DFT results

compound & system & method & remark & energy with respect to 0.5 BaTiO$_3$ + 0.5 BaSnO$_3$ in their perovskite phases [meV per formula unit] \\
\hline
a (111) superlattice of perovskite BaTiO3 and BaSnO3 & 1 and 1 cation planes in turn, stress-free & HSE06 on r2SCAN+rVV10 geometries & not checked against measurements & -7.3 \\